Computed values

tetragonal SrBaZr$_2$O$_6$ in P4/mmm, no. 123 was studied in HSE06@PBE, where its calculated band-gap energy equals 5.06 eV.
Within RPBE, cubic Rb$_3$Bi in Fm$\bar{3}$m, no. 225 is found to have a calculated band-gap energy of 0.00 eV.